Simulation summary

r²SCAN gives Y$_{6}$Mg$_{23}$Ge (yttrium magnesium germanide) (space group Fm$\bar{3}$m) a bulk modulus of 44 GPa.
r²SCAN gives Ca2Pd7ZnP3 (space group I-4m2) a bulk modulus of 129 GPa.
r²SCAN gives Hf$_{2}$O (hafnium oxide) (space group Pnnm) a bulk modulus of 183 GPa.
r²SCAN gives Ni$_{9}$Ge$_{2}$Sb (space group P4/mmm) a bulk modulus of 205 GPa.
r²SCAN predicts that Ag$_{2}$ZnF$_{4}$ (silver zinc fluoride) (space group Pbam) has a bulk modulus of 69 GPa.
r²SCAN predicts that Ba$_{2}$Pd$_{3}$AuGe$_{4}$ (barium palladium gold germanide) (space group P$\bar{4}$m2) has a bulk modulus of 79 GPa.
r²SCAN gives RbTh$_{2}$(PO$_{4}$)$_{3}$ (space group C2/c) a bulk modulus of 96 GPa.
r²SCAN gives BaIr4Sn6 (space group I-42m) a bulk modulus of 123 GPa.
r²SCAN predicts that the Au-Zn-Sn compound Au$_{4}$ZnSn (space group P2/m) has a bulk modulus of 104 GPa.
r²SCAN predicts that the Sc-Zr-Co-Ru compound ScZrCoRu (space group P4mm) has a bulk modulus of 141 GPa.
r²SCAN predicts that the Rh-Ir-In compound Rh$_{3}$IrIn$_{4}$ (space group P4/mmm) has a bulk modulus of 179 GPa.
r2SCAN+U predicts that TaMoO4 (space group Cmmm) has a bulk modulus of 228 GPa.
r²SCAN predicts that NdNi2Ge2 (space group I4/mmm, no. 139) has a bulk modulus of 123 GPa.
r2SCAN+rVV10 gives Sn5Te7 (space group C2/m) a bulk modulus of 31 GPa.
r²SCAN gives Ca2Pt (space group P-62m) a bulk modulus of 51 GPa.
r²SCAN gives the Ba-Pd-In compound Ba$_{5}$Pd$_{2}$In (space group I4/mcm) a bulk modulus of 23 GPa.